{"compound": "MgRh₂Si", "space_group": "#63", "system": "neutral vacant silicon site, calculated in a cell of 24 atoms", "method": "r²SCAN+SOC", "N(E) within ~0.4 eV of EF [states/eV per atom]": 0.560}
{"compound": "Zr3Ta4C7", "space_group": "Cm", "method": "r²SCAN+SOC", "N(E) within ~0.4 eV of EF [states/eV per atom]": 0.259}
{"compound": "VRu₈", "space_group": "#139", "method": "HSE03", "N(E) within ~0.4 eV of EF [states/eV per atom]": 0.953}
{"compound": "Ti4O5", "space_group": "I4/m", "method": "WC", "N(E) within ~0.4 eV of EF [states/eV per atom]": 0.497}
{"compound": "YRu₂GeP", "space_group": "#107", "system": "neutral vacant germanium site, calculated in a cell of 25 atoms", "method": "HSE12", "N(E) within ~0.4 eV of EF [states/eV per atom]": 0.359}
{"compound": "ordered In₀.₃₇₅Al₀.₆₂₅P₀.₇₅Sb₀.₂₅", "space_group": "#8", "method": "HSEsol", "N(E) within ~0.4 eV of EF [states/eV per atom]": 0.050}
{"compound": "Cu₃AsSe₄", "space_group": "#215", "system": "selenium-site phosphorus, P doping level: 6.25%", "method": "DFT-LDA", "N(E) within ~0.4 eV of EF [states/eV per atom]": 0.466}
{"compound": "Sn₃Si₄C₃", "space_group": "#8", "method": "DFT-LDA", "N(E) within ~0.4 eV of EF [states/eV per atom]": 0.190}
{"compound": "Nb₃Se₄", "space_group": "#176", "system": "niobium-site rhodium, Rh doping level: 16.7%", "method": "GFN1-xTB (tight binding)", "N(E) within ~0.4 eV of EF [states/eV per atom]": 0.862}
{"compound": "YZr₄O₉", "space_group": "#1", "system": "neutral vacant oxygen site (site 2 of 9), calculated in a cell of 28 atoms", "method": "HSE06 hybrid DFT", "N(E) within ~0.4 eV of EF [states/eV per atom]": 0.032}
{"compound": "ScZr₂As", "space_group": "#63", "method": "MS1", "N(E) within ~0.4 eV of EF [states/eV per atom]": 0.829}
{"compound": "ordered Zr₀.₇₅Ti₀.₂₅Se₀.₂₅Te₁.₇₅", "space_group": "#156", "system": "neutral vacant tellurium site (site 4 of 7), calculated in a cell of 36 atoms", "method": "rVV10", "N(E) within ~0.4 eV of EF [states/eV per atom]": 0.579}